Calculated properties

Calculations on the (100) surface of In3As2Sb in I-4m2, No. 119 (6.6 Å film) with GGA-PBEsol yield an electron affinity of 4.6 eV.
With PBEsol+D3, we obtain for the (11-20) surface of ordered In0.5Ga0.5As0.5Sb0.5 in R3m, No. 160 (4.4 Å film) an electron affinity of 3.6 eV.
Calculations on an atomically thin sheet of 2H-CdI2 (1 layer) with HSE06@PBE yield an electron affinity of 3.6 eV.
Calculations on an atomically thin sheet of SnPtSe4 with GGA-PBE yield an electron affinity of 4.7 eV.
Calculations on an atomically thin sheet of ordered Hf0.5Ti0.5SiTe4 with GGA-PBE yield an electron affinity of 4.1 eV.
With DFT-LDA, we obtain for the (001) surface of beta-RuP4 in P-1, No. 2 (11.6 Å film) an electron affinity of 5.0 eV.
With PBE+D3, we obtain for the (11-20) surface of ordered Ga0.25Al0.75As in R3m, No. 160 (8.0 Å film) an electron affinity of 4.0 eV.
With GGA-PBEsol, we obtain for the (11-20) surface of InBP2 in R3m, No. 160 (7.3 Å film) an electron affinity of 4.5 eV.
Calculations on a (11-20) film of MgZnO2 (about 8 Å thick ({110} on the underlying cubic axes), with Hg for the outermost Zn) with GGA-PBEsol yield an electron affinity of 3.3 eV.
With HSEsol, we obtain for the (10-10) surface of lonsdaleite (C) in P63/mmc (4.3 Å film, hydrogen-capped) an electron affinity of 0.9 eV.
Calculations on the (110) surface of YScN2 in P4/mmm, No. 123 (21.3 Å film) with r2SCAN meta-GGA yield an electron affinity of 2.9 eV.
Experimentally, ZrO2 (phase not stated) has an electron affinity of 2.07 eV. Calculations on the (001) surface of anatase-type ZrO2 in I41/amd (13.3 Å film) with GGA-PBE yield an electron affinity of 2.8 eV.
With PBE+D3, we obtain for a sheet of InGaSe2 in P63mc (3 layers) (remark: doubtful) an electron affinity of 4.4 eV.
Calculations on a (100) thin film of GaAl2As3 (about 8 Å thick ({110} on the underlying cubic axes), with Sb for the outermost As) with GGA-PBEsol yield an electron affinity of 4.0 eV.
Calculations on a sheet of Nb2O5 with HSE06 hybrid DFT yield an electron affinity of 6.1 eV.
With r2SCAN meta-GGA, we obtain for a sheet of TiSnPtSe6 in Cm (1 layer) an electron affinity of 4.9 eV.